First-principles data

[r2SCAN] Sr3ScIn12 (space group P4/mmm), neutral Sr vacancy (site 2 of 2), 32-atom cell: average outward displacement of the defect's nearest neighbors = -0.167 angstrom, maximum change in position of a host atom = 0.286 angstrom
[r2SCAN] Cd₃Hg₃S₄Se₂ (space group P3m1, No. 156), neutral S vacancy (V_S) (site 1 of 4), simulation box of 36 atoms: average outward displacement of the defect's nearest neighbors = -0.075 angstrom, maximum change in position of a host atom = 1.335 angstrom
[PBEsol] C15 ZrFe2 (space group Fd-3m), neutral Zr-on-Fe antisite, 24-atom cell: average outward displacement of the defect's nearest neighbors = 0.080 angstrom, maximum change in position of a host atom = 0.095 angstrom
[r2SCAN] La₆NO₅ (space group C2/m, No. 12), neutral O vacancy (V_O) (site 1 of 3), simulation box of 36 atoms: average outward displacement of the defect's nearest neighbors = 0.069 angstrom, maximum change in position of a host atom = 0.077 angstrom
[r2SCAN] MnFe₂PtNi₁₂ (space group I4/mmm, No. 139), neutral Pt-on-Fe antisite defect (Pt_Fe), simulation box of 32 atoms: average outward displacement of the defect's nearest neighbors = 0.045 angstrom, maximum change in position of a host atom = 0.052 angstrom
[r2SCAN] Pd4Au (space group Immm), neutral Pd-on-Au antisite, 35-atom cell: average outward displacement of the defect's nearest neighbors = -0.017 angstrom, maximum change in position of a host atom = 0.019 angstrom
[r2SCAN] Rb₂PdF₂Cl₂ (space group Pmm2, No. 25), neutral F vacancy (V_F), simulation box of 28 atoms: average outward displacement of the defect's nearest neighbors = 0.055 angstrom, maximum change in position of a host atom = 0.220 angstrom
[r2SCAN+rVV10] TaSiTe (space group P4/nmm, No. 129), neutral Si-on-Ta antisite defect (Si_Ta), simulation box of 24 atoms: average outward displacement of the defect's nearest neighbors = 0.043 angstrom, maximum change in position of a host atom = 0.079 angstrom
[r2SCAN] Ti₄SbN₂S (space group P6̄m2, No. 187), neutral Sb vacancy (V_Sb), simulation box of 32 atoms: average outward displacement of the defect's nearest neighbors = 0.011 angstrom, maximum change in position of a host atom = 0.029 angstrom
[r2SCAN+D3(BJ)] Mg₂Sn₃ZnO₆ (space group Pm, No. 6), neutral Mg vacancy (V_Mg) (site 1 of 2), simulation box of 24 atoms: average outward displacement of the defect's nearest neighbors = 0.104 angstrom, maximum change in position of a host atom = 0.219 angstrom
[r2SCAN] HgZn2S3 (space group R3), neutral Hg vacancy (site 2 of 2), 24-atom cell: average outward displacement of the defect's nearest neighbors = -0.168 angstrom, maximum change in position of a host atom = 0.256 angstrom
[r2SCAN] Ni₅Si₂ (space group Cccm, No. 66), neutral Si vacancy (V_Si), simulation box of 28 atoms: average outward displacement of the defect's nearest neighbors = -0.026 angstrom, maximum change in position of a host atom = 0.083 angstrom
[r2SCAN] MgHgS₂ (space group I4̄2d, No. 122), neutral Mg vacancy (V_Mg), simulation box of 40 atoms: average outward displacement of the defect's nearest neighbors = -0.077 angstrom, maximum change in position of a host atom = 0.144 angstrom
[PBEsol] Hf₂MnCo₃ (space group R3̄m, No. 166), neutral Co vacancy (V_Co), simulation box of 24 atoms: average outward displacement of the defect's nearest neighbors = -0.014 angstrom, maximum change in position of a host atom = 0.064 angstrom
[r2SCAN] Au₂Cu₃InSn₆ (space group R3̄, No. 148), neutral Cu vacancy (V_Cu) (next to 1 Au, 1 In and 6 Sn), simulation box of 24 atoms: average outward displacement of the defect's nearest neighbors = -0.065 angstrom, maximum change in position of a host atom = 0.204 angstrom
[r2SCAN] NbW5Mo2 (space group C2/m), neutral W vacancy (next to 2 Mo, 1 Nb and 5 W), 24-atom cell: average outward displacement of the defect's nearest neighbors = -0.019 angstrom, maximum change in position of a host atom = 0.076 angstrom
[r2SCAN] Al₃NP₂ (space group P6₃mc, No. 186), neutral Al-on-P antisite defect (Al_P) (site 1 of 2), simulation box of 48 atoms: average outward displacement of the defect's nearest neighbors = 0.158 angstrom, maximum change in position of a host atom = 0.276 angstrom
[HSE06] Ca₂SnS₄ (space group Ama2, No. 40), neutral S vacancy (V_S) (site 3 of 3), simulation box of 28 atoms (remark: doubtful: the result may have an error that comes from the set-up or the analysis): average outward displacement of the defect's nearest neighbors = -0.414 angstrom
[r2SCAN] Fr₂SiCl₆ (space group Fm3̄m, No. 225), neutral Fr vacancy (V_Fr), simulation box of 36 atoms: average outward displacement of the defect's nearest neighbors = 0.026 angstrom, maximum change in position of a host atom = 0.038 angstrom
[r2SCAN] LaAgGeTe₃ (space group P2₁/m, No. 11), neutral Te-on-Ge antisite defect (Te_Ge), simulation box of 24 atoms: average outward displacement of the defect's nearest neighbors = 0.116 angstrom, maximum change in position of a host atom = 0.363 angstrom
[r2SCAN] Ti₂FeCoSb₂ (space group I4̄2d, No. 122), neutral Fe-on-Co antisite defect (Fe_Co), simulation box of 24 atoms (remark: doubtful): average outward displacement of the defect's nearest neighbors = 0.023 angstrom, maximum change in position of a host atom = 0.045 angstrom
[r2SCAN] Sc4RuAg (space group P4/mmm), neutral Ag vacancy, 24-atom cell: average outward displacement of the defect's nearest neighbors = -0.046 angstrom, maximum change in position of a host atom = 0.074 angstrom
[r2SCAN] Li₂RaGeSe₄ (space group I4̄2m, No. 121), neutral Ra vacancy (V_Ra), simulation box of 32 atoms: average outward displacement of the defect's nearest neighbors = -0.013 angstrom, maximum change in position of a host atom = 0.142 angstrom
[r2SCAN+D3(BJ)] TaSnS₃Se (space group P3m1, No. 156), neutral S vacancy (V_S) (site 1 of 3), simulation box of 24 atoms: average outward displacement of the defect's nearest neighbors = 0.407 angstrom, maximum change in position of a host atom = 0.439 angstrom